According to HISS, Ti2Cu3 intermetallic (I4/mmm) (shear strain of +1.5% between the [001] and [100] directions) has a theoretical band gap of 0.00 eV.
At the DFT (LDA) level, BiSeBr (P63mc) shows a Hill-averaged shear modulus G_H of 14.11 GPa, an E_Hill of 36.08 GPa, an elastic constant C11 of 58.15 GPa, an elastic constant C12 of 23.30 GPa and an elastic constant C13 of 16.09 GPa.
According to DFT-PBEsol, Ti3Al4 intermetallic (I4/mmm) has a density of states N(E) averaged over approximately E_F ± 0.2 eV of 0.789 states/eV per atom.
At the CHGNet 0.3.0 (machine-learned potential) level, LaMoN3 (P21/m) (+1% biaxial strain in the (001) plane) shows a cell volume per atom of 17.1 A^3/atom.